Calculated properties

| crystal | symmetry | system | functional | remark | ⁹¹Zr anisotropic hyperfine coupling constant b (A∥ = a + 2b) [MHz] |
|---|---|---|---|---|---|
| monoclinic ZrO2 | P21/c, monoclinic | carbon interstitial, charge +1, spin 1/2, about C1 symmetry, nucleus: Zr with 7 O at 2.04 to 2.26 Å, 3.02 Å from the atom with the most spin | r2SCAN on HSE06 geometries | this charge is never the stable one; the isotropic part lacks core polarization; in a test radical the isotropic part was over 25% off the all-electron value | -2.36 |